Calculated properties

Formula & Symmetry & System & Functional & Remark & Result \\
\hline
monoclinic In₂TeSe & Cm & atomically thin sheet, 2-layer stack & rVV10 & - & cleavage energy 0.5 J/m2 \\
Ru5Co2 & R-3m & (11-20) surface, 6.6 Å film & DFT (PBEsol) & - & calculated band gap 0.0 eV \\
ZnSnPSb & Cc & (010) surface, 12.7 Å film & HISS & - & calculated smallest direct gap 1.573 eV \\
monoclinic Hf₄S₅Se₂Te & Cm & neutral hafnium-site vacancy (V_Hf) (next to 3 S, 1 Se and 2 Te), 24-atom simulation cell & DFT-LDA & doubtful: the average over energy may be far from the value at the Fermi level itself, and can even change the other way & density of states within about 0.4 eV of the Fermi level 0.072 states/eV per atom \\
monoclinic RuGdO₄ & P2₁/c & - & DFT (PBEsol) & not the ground state & lattice constant a 7.513 Å; lattice constant b 5.295 Å; lattice constant c 7.338 Å; density 7.449 g/cm³; mean distance to the nearest neighbour 1.977 Å; β of the conventional cell 100.1 ° \\
ZrTe5 & Cmcm & Pd substituting for Zr, 16.7% Pd & r²SCAN+rVV10 & - & lattice constant a 3.998 Å; lattice constant b 14.76 Å; lattice constant c 13.64 Å; mean distance from the doped site to its 8 nearest neighbours 3.104 Å; change in volume per atom -1.259 % \\
Ni7Cu2 & P-62m & - & BEEF-vdW & doubtful: it includes the strain energy of another functional's geometry & energy of formation 0.1 eV/atom \\
(101) tetragonal Ga₃Ni₂Ru surface & P4/mmm & 8.4 Å thick layer & r2SCAN meta-GGA & - & density of states within about 0.2 eV of the Fermi level 0.508 states/eV per atom \\